Task: estimate the r²SCAN+U result for calcium manganese fluoride (CaMn2F6) (Ccce).
Answer: total magnetic moment per atom 0.00 μ_B/atom

Q: What does r²SCAN+rVV10 give for strontium tin arsenide (SrSnAs2) (I-42d)?
A: The total magnetic moment per atom is 0.00 μ_B/atom.

Task: estimate the r²SCAN+rVV10 result for Ga2SiO5 (P-1).
Answer: total magnetic moment per atom 0.00 μ_B/atom

Q: What does r²SCAN give for intermetallic HfVZn2 (P3m1)?
A: The total magnetic moment per atom is 0.00 μ_B/atom.

Task: estimate the r²SCAN+rVV10 result for AgRuO(PO4) (Pnna).
Answer: total magnetic moment per atom 0.00 μ_B/atom

Q: What does r²SCAN give for strontium scandium arsenide (Sr3ScAs3) (Pnma)?
A: The total magnetic moment per atom is 0.00 μ_B/atom.

Task: estimate the r²SCAN result for intermetallic Fe2Pd2Pt (I4/mmm).
Answer: total magnetic moment per atom 1.47 μ_B/atom

Task: estimate the r²SCAN+rVV10 result for rhodium zirconium sulfide (Rh2ZrS5) (C2/c).
Answer: total magnetic moment per atom 0.00 μ_B/atom